compound, case, functional, volume per cation [Å3], lattice parameter ratio c/a
"(Be, O)-codoped Al0.67Sc0.33N in the layered hexagonal structure (buckling fixed at zero, 4.17% cation and 4.17% anion substitution, respectively)", "relaxed lattice parameters and positions (zero stress), one Al30Sc16Be2N46O2 SQS, no configurational averaging", r2SCAN+rVV10, 21.69, 1.256